Within r²SCAN, CaF6VZn [P312, #149] (ε_biax = +3.6% in the (0001) plane) is found to have a largest spin moment on one atom of 2.438 μB, an energy relative to the unstrained cell of 9.930 meV/atom and a mean in-plane stress, positive in tension of 3.423 GPa. Within r²SCAN, Mn2S6Sn [P-3m1, #164] is found to have a largest spin moment on one atom of 3.305 μB. AgBaCuS4V [C2, #5] was studied in HSE, where its largest spin moment on one atom equals 1.000 μB. Within HSE, Mn5HgS2Te4 [P3m1] (on the lattice of Cd5HgS2Te4) is found to have a largest spin moment on one atom of 4.731 μB. MgMnO6Te [P312, #149] was studied in PBEsol+SOC (remark: not the ground state), where its largest spin moment on one atom equals 2.642 μB and its largest orbital moment on one atom, in size equals 0.020 μB. Within LDA+SOC, F4MoN2 [P-1, #2] (+1.6% uniaxial strain parallel to [100]) is found to have a largest spin moment on one atom of 1.648 μB and a largest orbital moment on one atom, in size of 0.177 μB. Within LDA, F6FeIn [R-3, #148] (remark: not the ground state) is found to have a largest spin moment on one atom of 4.127 μB. Within HSE, AlAs4GaInV [Pm, #6] (+0.8% uniaxial strain parallel to [100]) is found to have a largest spin moment on one atom of 1.980 μB, an energy relative to the unstrained cell of 0.416 meV/atom and a uniaxial stress, positive in tension of 0.685 GPa. Li2NiO2 [P-3m1] was studied in GGA-PBEsol, where its largest spin moment on one atom equals 1.532 μB. Experiment gives unstrained MnS (α, Fm-3m) an ordered moment of 5 μB (for Mn, 4.2 K). MnS [Cmc21] (on the lattice of MnSe) was studied in PBEsol+U, where its largest spin moment on one atom equals 4.582 μB. Measurements on unstrained MnTe (NiAs type, P63/mmc) find an ordered moment of 5 μB (for Mn). Within LDA, MnTe [Cmc21] (-1.2% biaxial strain in the (100) plane) is found to have a largest spin moment on one atom of 4.459 μB. Br2F4MoRb2 [I4/mmm, #139] was studied in GGA-PBEsol (remark: doubtful: two programs disagree under PBEsol), where its largest spin moment on one atom equals 1.139 μB. Within LDA, Cu2MnSe4Si [I-42m, #121] is found to have a largest spin moment on one atom of 4.077 μB. TiAgF6 [P-1] (+1.5% biaxial strain in the (001) plane) was studied in BLYP, where its largest spin moment on one atom equals 0.603 μB. Within HSE, Br2Cl4K2Mn [I4/mmm, #139] (ε_biax = -1.2% in the (001) plane) is found to have a largest spin moment on one atom of 3.314 μB, an energy relative to the unstrained cell of 0.535 meV/atom and a mean in-plane stress, positive in tension of -0.280 GPa. Within r²SCAN, CrF6Sr [P312, #149] (keeping the SrMoF6 lattice) is found to have a largest spin moment on one atom of 1.736 μB.